TlIF6 (space group R-3m) was studied in DFT (r2SCAN), where its formation energy equals -1.71 eV atom⁻¹.
Ta3B7 (space group C2/m) was studied in DFT (PBE), where its formation energy equals -0.67 eV atom⁻¹.
Within DFT (r2SCAN), Sr2SbBr (space group R-3m) is found to have a formation energy of -1.71 eV atom⁻¹.
Within DFT (r2SCAN), UIrSi (space group Pnma) is found to have a formation energy of -0.83 eV atom⁻¹.
Within DFT (r2SCAN), LiNdS2 (space group P4/mmm) is found to have a formation energy of -1.99 eV atom⁻¹.
PbSe (space group I41/amd) was studied in r2SCAN+rVV10, where its formation energy equals -0.63 eV atom⁻¹. Experiment gives PbSe (clausthalite, Fm-3m) a formation enthalpy of -100 kJ/mol (298.15 K).
RhPS (space group P213) was studied in r2SCAN+rVV10, where its formation energy equals -0.87 eV atom⁻¹.
Within DFT (PBE), BaMgTe2 (space group R-3m) is found to have a formation energy of -1.25 eV atom⁻¹.
VRe3C (space group P63/mmc) was studied in DFT (r2SCAN), where its formation energy equals -0.17 eV atom⁻¹.
Sc3OsC4 (space group Immm) was studied in DFT (r2SCAN), where its formation energy equals -0.55 eV atom⁻¹.
CdSe2O5 (space group C2/c) was studied in r2SCAN+rVV10, where its formation energy equals -1.02 eV atom⁻¹. Measurements on CdSe2O5 (phase not stated) find a formation enthalpy of -828 kJ/mol (298 K).
MnPt (space group Imma) was studied in DFT (r2SCAN), where its formation energy equals -0.73 eV atom⁻¹.